formula & case & method & remark & result \\
\hline
TiO2 in non-crystalline form & reaction Ti-O + H2O → Ti-OH + H-O of one molecule with one Ti-O bond, at the TS geometry, for one 1.92 Å bond chosen as representative, with 6 O around the Ti under attack and 3 Ti around the leaving O, at 97° and 155° to the bond & r²SCAN+rVV10 & a learned potential made the glass; other bonds change too; the attacked bond doesn't fully break; a higher saddle may lie on the way & Bader charge of the attacked Ti 2.32 e; Bader charge of the leaving O -1.24 e; Bader charge of the molecule's O -1.27 e; Bader charge of the transferred H 0.62 e \\
the gas-phase reaction HfCp(NMe2)3 → HfCp(NMe2)2 + NMe2 & - & a collision-limit estimate on CCSD(T)//PBE0-D3(BJ) & not checked against measurements & log10 of an upper bound on the high-pressure rate constant in s⁻¹ (200 °C) -21.9; log10 of an upper bound on the high-pressure rate constant in s⁻¹ (300 °C) -14.6; log10 of an upper bound on the high-pressure rate constant in s⁻¹ (400 °C) -9.5 \\